With v2-sregTM, we obtain for tungsten zirconium titanium nitride (W3ZrTi2N6) in P4/mmm an electronic density of states near the Fermi level (within about 0.4 eV) of 0.535 states/eV per atom.

Calculations on D1a Ni4W with DFT (r2SCAN) yield an electronic density of states near the Fermi level (within about 0.4 eV) of 0.966 states/eV per atom and a frequency of the highest optical mode at Γ in the computed cell of 270.4 1/cm.